Simulation summary

rhombohedral CoMn3Si4 (R3); DFT (r2SCAN); net moment 0.78 μB per atom
hexagonal CZnZr2 (P63/mmc); DFT (r2SCAN); net moment 0.00 μB per atom
monoclinic AlO6TaTi (Pc); DFT (r2SCAN); net moment 0.00 μB per atom
cubic Cu3MoSe4 (P-43m); DFT (r2SCAN); net moment 0.12 μB per atom
orthorhombic CaO9W3 (Cmcm); DFT (r2SCAN); net moment 0.00 μB per atom
CaNi2Ge2 (I4/mmm); DFT (r2SCAN); net moment 0.00 μB per atom
orthorhombic Cd2Mg2SeTe3 (Cmm2); r2SCAN+rVV10; net moment 0.00 μB per atom
orthorhombic AlScSe3 (Ama2); r2SCAN+rVV10; net moment 0.00 μB per atom
monoclinic Au4Ca2Ga3 (C2/m); DFT (r2SCAN); net moment 0.00 μB per atom
monoclinic C3NbTi5 (C2/m); DFT (r2SCAN); net moment 0.00 μB per atom
cubic pyrochlore Ge2O7Sc2; DFT (r2SCAN); net moment 0.00 μB per atom
double perovskite La2LiO6Ru; DFT (r2SCAN); net moment 0.00 μB per atom
monoclinic CaO5SiTi (C2/c); r2SCAN+rVV10; net moment 0.00 μB per atom
tetragonal CaMgSi (P4/nmm); DFT (r2SCAN); net moment 0.00 μB per atom
rhombohedral Al2CaLi2Si2 (R-3m); DFT (r2SCAN); net moment 0.00 μB per atom
cubic Si2Sr; DFT (r2SCAN); net moment 0.00 μB per atom
tetragonal Al2AsCuSe2 (I-4m2); DFT (r2SCAN); net moment 0.00 μB per atom
hexagonal AlCe3; DFT (r2SCAN) (remark: the magnetic order is undecided); net moment 0.00 μB per atom
monoclinic CN2Na2 (C2/m); DFT (r2SCAN); net moment 0.00 μB per atom
tetragonal MnS4Zn3 (I-42m); r2SCAN+rVV10; net moment 0.00 μB per atom
Ba3Al3N5 (P-1); DFT (r2SCAN); net moment 0.00 μB per atom
orthorhombic GdNaO6Ti2 (Pmn21); hybrid DFT (HSE06) (remark: the magnetic order is undecided); net moment 0.70 μB per atom
defect chalcopyrite Ga2MnSe4; DFT (r2SCAN); net moment 0.00 μB per atom
orthorhombic Ba3Rh (Immm); DFT (r2SCAN); net moment 0.00 μB per atom
skutterudite LaP12Ru4; DFT (r2SCAN); net moment 0.00 μB per atom
triclinic Na2Ni3O5 (P-1); r2SCAN+U; net moment 0.00 μB per atom
cubic Be15Co8Hf6 (Fm-3m); DFT (r2SCAN) (remark: the magnetic order is undecided); net moment 0.00 μB per atom
4H-BaMnO3; hybrid DFT (HSE06); net moment 0.00 μB per atom
Co4Pt3 (I4/mmm); DFT (r2SCAN); net moment 1.25 μB per atom
monoclinic CaCoF5 (C2/c); r2SCAN+U; net moment 0.00 μB per atom
cubic O3PbZr; hybrid DFT (HSE06); net moment 0.00 μB per atom
trigonal CrNdO6Te (P-31c); r2SCAN+U (remark: 4f moments left out); net moment 0.00 μB per atom